Q: What does revPBE give for Ti [Im$\bar{3}$m]?
A: The N(E) within ~0.2 eV of E$_F$ is 2.455 states/eV per atom, the average electron speed at the Fermi level is 2.783 10⁵ m/s and the largest on-site spin moment is 0.000 μB.

Task: estimate the vdW-DF-cx result for hcp Mg [P6$_3$/mmc] (under biaxial strain of -1.6% in the (11$\bar{2}$0) plane).
Answer: N(E) within ~0.2 eV of E$_F$ 0.369 states/eV per atom, strain energy E$_s$ 3.519 meV per atom and average in-plane normal stress (+ tensile, − compressive) -1.486 GPa